Computed values

orthorhombic Ge₃PbSi (space group Imm2, #44)
functional: SOGGA
E_form: 0.20 eV/atom